{"formula": "wurtzite GaN", "sg": "P63mc", "case": "Sc on Ga's site next to a vacancy of Ga, charge -2, spin 1/2, about C1 symmetry, nucleus: N with 4 Ga at 1.95 to 1.96 Å, 2.97 Å from the atom with the most spin, the lower in isotropic coupling's size of 2 such", "xc": "PBEsol on HSE06 geometries", "¹⁴N isotropic hyperfine coupling constant [MHz]": 3.62, "¹⁴N anisotropic hyperfine constant b (A∥ = a + 2b) [MHz]": 2.29, "¹⁴N nuclear quadrupole coupling constant [MHz]": 0.05, "atomic spin population (Voronoi partitioning) [electrons]": 0.043}
{"formula": "aluminum nitride (AlN)", "case": "complex formed by a calcium dopant on an aluminum site and a silicon dopant on an aluminum site, charge +1, spin 1/2, about C1 symmetry, nucleus: N with 4 Al at 1.86 to 1.90 Å, 2.79 Å from the atom with the most spin", "xc": "DD-PBE0 on HSE06 geometries", "¹⁴N isotropic hyperfine coupling constant [MHz]": 3.56, "¹⁴N anisotropic hyperfine constant b (A∥ = a + 2b) [MHz]": 3.19, "¹⁴N nuclear quadrupole coupling constant [MHz]": 0.10, "atomic spin population (Voronoi partitioning) [electrons]": 0.055}
{"formula": "zinc-blende boron nitride", "case": "complex formed by a sulfur dopant on a nitrogen site and a boron vacancy, charge -1, spin 1/2, about C3v symmetry, nucleus: N with 3 B at 1.49 to 1.51 Å, 2.35 Å from the atom with the most spin, mean of 3 alike", "xc": "HSE06", "¹⁴N isotropic hyperfine coupling constant [MHz]": 25.0, "¹⁴N anisotropic hyperfine constant b (A∥ = a + 2b) [MHz]": 8.76, "¹⁴N nuclear quadrupole coupling constant [MHz]": -2.06, "EFG asymmetry parameter η": 0.13, "atomic spin population (Voronoi partitioning) [electrons]": 0.156, "local s-channel spin population (PAW-sphere projection) [electrons]": 0.010}